O vacancy near the polar 4H-SiC/SiO2 interfaces (model 3), 4.4 Å inside the a-SiO2 layer, measured from interface 2 with the C-face (000-1) of 4H-SiC, site bonded to 2 Si atoms / hybrid DFT (HSE06) (remark: one site in one model) / total spin moment in charge state 0 0.00 μB / shortest Si-Si distance across the vacancy in charge state 0 2.35 Å
zinc-blende GaAs (space group No. 216), boron–hydrogen defect pair (B_{Ga}–H_{i}), charge 0, spin 1/2, about C3v symmetry, nucleus: H with 1 B at 1.23 Å, part of the defect, 2.02 Å from the atom with the most spin / DD-PBE0 on HSE06 geometries / ¹H isotropic hyperfine coupling constant 47.9 MHz / T(¹H) (A∥ = A_iso + 2T) 19.8 MHz / ∫(ρ↑ − ρ↓) dV over the atom's Voronoi cell 0.120 electrons
TaF* → Ta* + F* elementary step on the (10-12) facet of TaSi2 (Si termination, 2.6 SiCl/nm² precoverage), 1.53 nm² of surface per periodic cell / rev-vdW-DF2 (remark: this method puts whole depositions too far uphill) / reaction energy with each species adsorbed separately 1.40 eV
cubic In2O3, carbon–molybdenum defect pair (CO–MoIn), charge +1, on the In site with 6 O at 2.13 to 2.23 Å, atom: C with 1 Mo at 1.78 Å and 3 In at 2.30 to 2.42 Å, part of the defect / DFT (r2SCAN) / QTAIM atomic charge of C in the ground state -1.16 e
a-SiO2 with a low mass density, reaction Si-O + HCl → Si-Cl + H-O of one molecule with one Si-O bond, one site picked for a low-lying product, d(Si–O) = 1.64 Å, ∠Si–O–Si = 134°, attacked Si bound to 4 O, leaving O to 2 Si / transition-state theory on r2SCAN+rVV10 (remark: not checked against measurements; the glass is a bond-switching model; may be several orders of magnitude too high; rough, as the saddle's unstable mode wasn't resolved; no tunnelling or back reaction) / log10(k/s⁻¹) at 25 °C, with the molecule already next to the bond -10.1 / lg r at 25 °C (reaction frequency r per bond in s⁻¹, gas uptake equilibrated at 1 bar) -11.7
the aqueous cleavage of the Si-Si bond of Si(OH)3-Si(GeH3)3 (a cluster model of SiGe) by HF2⁻, 3 further explicit waters, etchant at 1 mol/L, associative path / ωB97M-V/SMD//B3LYP-D4 (remark: this method missed its lab check) / effective activation Gibbs energy at 25 °C (maximum rise above the lowest preceding minimum, reactants included) 48.9 kJ mol⁻¹ / common logarithm of the transition-state theory (TST) rate per bond per second in 1 molar etchant at 25 °C 4.2 / dilute-limit log k at 25 °C (k = second-order Eyring rate constant per bond in M⁻¹ s⁻¹) 4.2
Re_4 on 2D hexagonal BN (monolayer), lowest-energy structure found, unreacted with the surface / DFT (PBEsol) (remark: the same calculation in r2SCAN+rVV10 missed its lab check; the flat form isn't level) / cluster binding energy per atom vs. separated adatoms on the surface (positive = bound) 4.08 eV / energy to remove one atom from the cluster as an isolated adatom 5.83 eV / E_f/atom, referenced to the bulk metal 4.61 eV / binding energy per atom relative to free atoms (positive = bound) 4.18 eV / fragmentation energy into adsorbed clusters of 2 and 2 atoms 5.15 eV
c-[C(O)CHCH2CHCHCHCHCH]* + O* → c-[C(O)CCH2CHCHCHCHCH]* + OH* on Rh(100) / harmonic transition-state theory on rev-vdW-DF2 (remark: this method missed its lab check on barriers) / base-10 logarithm of the per-site forward rate constant in s⁻¹ at 200 °C and unit coverages 3.2 / base-10 logarithm of the per-site forward rate constant in s⁻¹ at 300 °C and unit coverages 4.8 / base-10 logarithm of the per-site forward rate constant in s⁻¹ at 400 °C and unit coverages 5.9 / log10(k_rev/s⁻¹) at 300 °C, per site at unit coverages 8.4
interstitial Si near the interface of Si4O5N2 on Si(001), 4.4 Å into the amorphous Si4O5N2 from interface 1, bonded to 1 N + 1 O at charge +2, bonded to 1 H + 1 N + 1 O + 1 Si at charge 0, Fermi level at the VBM of Si, against Si / HISS (remark: one site in one model; the defect moves or rebonds away from this site; not checked against measurements) / E^f (q = 0) 1.32 eV
fivefold site on the (100) surface of ScF3, reaction Sc* + 3 F* + CH3SH(g) → Sc vacancy + ScF2(SCH3)(g) + HF(g) at a top Sc atom (originally bonded to 5 F), simulation cell with a 1.62 nm² cross-section parallel to the surface / RPBE//r2SCAN+rVV10 (remark: r2SCAN+rVV10 missed its lab check on which materials etch; includes a rearrangement of the surface; the vacancy's form may be peculiar to r2SCAN+rVV10) / net reaction energy per atom removed 5.56 eV
Cu replacing Al at the coincident-site interface formed by Al-terminated θ-CuAl2(001) and TiN(001), 0.72 nm² per antisite atom, 1:4 surface unit cells, rotation angle 0°, misfit strains of 0.3% and 0.3% taken up by TiN / DFT (r2SCAN) (remark: this method missed its lab check; an idealized interface, with no sites tried inside the TiN) / negative of the Rice–Wang embrittling potency for an antisite atom on the TiN fracture surface 2.91 eV / change in the work of separation per unit area for an antisite atom on the TiN fracture surface 0.65 J/m²
a-InGaZnO (In:Ga:Zn = 3:1:1), O atom (neighbours Zn at 1.90 Å (which has 4 O), In at 2.15 Å (5 O), Zn at 2.17 Å (4 O), In at 2.20 Å (5 O); 2.13 Å from the defect) at an O vacancy holding one H (charge +1; as H on metal; the missing O was bonded to 2 In and 2 Zn; nearest metals Zn at 1.5 Å, In at 2.2 Å, In at 2.3 Å, Zn at 2.3 Å and Zn at 3.4 Å) / LAK ΔSCF on r2SCAN geometries (remark: not checked against measurements; a learned potential made the glass; without the cell's charged background, about 0.2 eV higher per unit of positive charge) / oxygen 1s core-level binding energy minus its mean value in the film without defects -0.71 eV